DFT results

1. Pd3Pt2Au3 (Immm): r2SCAN volume-specific absorption cross-section σ_abs/V of a small sphere in H₂O (400–700 nm) 18 μm²/μm³, volume-specific absorption cross-section σ_abs/V of a small sphere in H₂O (700–1350 nm) 3.6 μm²/μm³
2. Ta3S4 (#176): r2SCAN volume-specific absorption cross-section σ_abs/V of a small sphere in H₂O (400–700 nm) 14 μm²/μm³, volume-specific absorption cross-section σ_abs/V of a small sphere in H₂O (700–1350 nm) 3.2 μm²/μm³
3. Nb3TaTi (#12): r2SCAN volume-specific absorption cross-section σ_abs/V of a small sphere in H₂O (400–700 nm) 15 μm²/μm³, volume-specific absorption cross-section σ_abs/V of a small sphere in H₂O (700–1350 nm) 3.5 μm²/μm³
4. Al3Ir2NiSc3 (#189): r2SCAN volume-specific absorption cross-section σ_abs/V of a small sphere in H₂O (400–700 nm) 14 μm²/μm³, volume-specific absorption cross-section σ_abs/V of a small sphere in H₂O (700–1350 nm) 5.2 μm²/μm³
5. NiTm2As2 (#194): r2SCAN volume-specific absorption cross-section σ_abs/V of a small sphere in H₂O (400–700 nm) 13 μm²/μm³, volume-specific absorption cross-section σ_abs/V of a small sphere in H₂O (700–1350 nm) 5.1 μm²/μm³
6. Rh3Mn5 (#65): r2SCAN volume-specific absorption cross-section σ_abs/V of a small sphere in H₂O (400–700 nm) 10 μm²/μm³, volume-specific absorption cross-section σ_abs/V of a small sphere in H₂O (700–1350 nm) 3.3 μm²/μm³
7. PtPd4Nb5 (#123): r2SCAN volume-specific absorption cross-section σ_abs/V of a small sphere in H₂O (400–700 nm) 15 μm²/μm³, volume-specific absorption cross-section σ_abs/V of a small sphere in H₂O (700–1350 nm) 3.7 μm²/μm³
8. Ni12NbGe3 (#123): r2SCAN volume-specific absorption cross-section σ_abs/V of a small sphere in H₂O (400–700 nm) 13 μm²/μm³, volume-specific absorption cross-section σ_abs/V of a small sphere in H₂O (700–1350 nm) 2.5 μm²/μm³
9. AlNbTa6 (#200): r2SCAN volume-specific absorption cross-section σ_abs/V of a small sphere in H₂O (400–700 nm) 13 μm²/μm³, volume-specific absorption cross-section σ_abs/V of a small sphere in H₂O (700–1350 nm) 3.1 μm²/μm³
10. Au4MgCa3 (#123): r2SCAN volume-specific absorption cross-section σ_abs/V of a small sphere in H₂O (400–700 nm) 34 μm²/μm³, volume-specific absorption cross-section σ_abs/V of a small sphere in H₂O (700–1350 nm) 4.8 μm²/μm³
11. Sn12MgLa3 (#123): r2SCAN volume-specific absorption cross-section σ_abs/V of a small sphere in H₂O (400–700 nm) 12 μm²/μm³, volume-specific absorption cross-section σ_abs/V of a small sphere in H₂O (700–1350 nm) 2.1 μm²/μm³
12. Co6HoGe6 (#191): r2SCAN volume-specific absorption cross-section σ_abs/V of a small sphere in H₂O (400–700 nm) 12 μm²/μm³, volume-specific absorption cross-section σ_abs/V of a small sphere in H₂O (700–1350 nm) 4.7 μm²/μm³
13. LaPdSnGe (Cmcm): r2SCAN volume-specific absorption cross-section σ_abs/V of a small sphere in H₂O (400–700 nm) 16 μm²/μm³, volume-specific absorption cross-section σ_abs/V of a small sphere in H₂O (700–1350 nm) 7.1 μm²/μm³
14. InAu5 (#65): r2SCAN volume-specific absorption cross-section σ_abs/V of a small sphere in H₂O (400–700 nm) 26 μm²/μm³, volume-specific absorption cross-section σ_abs/V of a small sphere in H₂O (700–1350 nm) 1.7 μm²/μm³
15. In5RhMg (#123): r2SCAN volume-specific absorption cross-section σ_abs/V of a small sphere in H₂O (400–700 nm) 12 μm²/μm³, volume-specific absorption cross-section σ_abs/V of a small sphere in H₂O (700–1350 nm) 2.5 μm²/μm³
16. CaPd3As (Imma): r2SCAN volume-specific absorption cross-section σ_abs/V of a small sphere in H₂O (400–700 nm) 19 μm²/μm³, volume-specific absorption cross-section σ_abs/V of a small sphere in H₂O (700–1350 nm) 5.6 μm²/μm³
17. Au2CoZr6 (#189): r2SCAN volume-specific absorption cross-section σ_abs/V of a small sphere in H₂O (400–700 nm) 15 μm²/μm³, volume-specific absorption cross-section σ_abs/V of a small sphere in H₂O (700–1350 nm) 4.9 μm²/μm³
18. Ga2Cu4Ba (#140): r2SCAN volume-specific absorption cross-section σ_abs/V of a small sphere in H₂O (400–700 nm) 23 μm²/μm³, volume-specific absorption cross-section σ_abs/V of a small sphere in H₂O (700–1350 nm) 5.8 μm²/μm³
19. Nb4C2BiS (#187): r2SCAN volume-specific absorption cross-section σ_abs/V of a small sphere in H₂O (400–700 nm) 18 μm²/μm³, volume-specific absorption cross-section σ_abs/V of a small sphere in H₂O (700–1350 nm) 3.6 μm²/μm³
20. In3AuAgIrY3 (#174): r2SCAN volume-specific absorption cross-section σ_abs/V of a small sphere in H₂O (400–700 nm) 16 μm²/μm³, volume-specific absorption cross-section σ_abs/V of a small sphere in H₂O (700–1350 nm) 4.4 μm²/μm³
21. Sn4CaSr (#216): r2SCAN volume-specific absorption cross-section σ_abs/V of a small sphere in H₂O (400–700 nm) 24 μm²/μm³, volume-specific absorption cross-section σ_abs/V of a small sphere in H₂O (700–1350 nm) 1.7 μm²/μm³
22. Mg3In2Bi (P4/mmm): r2SCAN volume-specific absorption cross-section σ_abs/V of a small sphere in H₂O (400–700 nm) 7.6 μm²/μm³, volume-specific absorption cross-section σ_abs/V of a small sphere in H₂O (700–1350 nm) 2.1 μm²/μm³
23. Pd2CoTi3 (#123): r2SCAN volume-specific absorption cross-section σ_abs/V of a small sphere in H₂O (400–700 nm) 15 μm²/μm³, volume-specific absorption cross-section σ_abs/V of a small sphere in H₂O (700–1350 nm) 6.0 μm²/μm³
24. Ga6RuMg2 (#164): r2SCAN volume-specific absorption cross-section σ_abs/V of a small sphere in H₂O (400–700 nm) 11 μm²/μm³, volume-specific absorption cross-section σ_abs/V of a small sphere in H₂O (700–1350 nm) 3.8 μm²/μm³
25. β-Be17Ti2: r2SCAN volume-specific absorption cross-section σ_abs/V of a small sphere in H₂O (400–700 nm) 16 μm²/μm³, volume-specific absorption cross-section σ_abs/V of a small sphere in H₂O (700–1350 nm) 5.4 μm²/μm³
26. Sr2AgZn (Amm2): r2SCAN volume-specific absorption cross-section σ_abs/V of a small sphere in H₂O (400–700 nm) 42 μm²/μm³, volume-specific absorption cross-section σ_abs/V of a small sphere in H₂O (700–1350 nm) 5.4 μm²/μm³
27. Y4AsP2S (#10): r2SCAN volume-specific absorption cross-section σ_abs/V of a small sphere in H₂O (400–700 nm) 9.7 μm²/μm³, volume-specific absorption cross-section σ_abs/V of a small sphere in H₂O (700–1350 nm) 15 μm²/μm³
28. Ir4Mg8Ca (#139): r2SCAN volume-specific absorption cross-section σ_abs/V of a small sphere in H₂O (400–700 nm) 24 μm²/μm³, volume-specific absorption cross-section σ_abs/V of a small sphere in H₂O (700–1350 nm) 8.0 μm²/μm³
29. RhNi2Mn (#123): r2SCAN volume-specific absorption cross-section σ_abs/V of a small sphere in H₂O (400–700 nm) 11 μm²/μm³, volume-specific absorption cross-section σ_abs/V of a small sphere in H₂O (700–1350 nm) 4.1 μm²/μm³
30. TiMo3 (Immm): r2SCAN volume-specific absorption cross-section σ_abs/V of a small sphere in H₂O (400–700 nm) 10 μm²/μm³, volume-specific absorption cross-section σ_abs/V of a small sphere in H₂O (700–1350 nm) 3.2 μm²/μm³
31. Al2GaTi (#139): r2SCAN volume-specific absorption cross-section σ_abs/V of a small sphere in H₂O (400–700 nm) 8.5 μm²/μm³, volume-specific absorption cross-section σ_abs/V of a small sphere in H₂O (700–1350 nm) 4.7 μm²/μm³
32. CuRu2La3 (#123): r2SCAN volume-specific absorption cross-section σ_abs/V of a small sphere in H₂O (400–700 nm) 13 μm²/μm³, volume-specific absorption cross-section σ_abs/V of a small sphere in H₂O (700–1350 nm) 4.7 μm²/μm³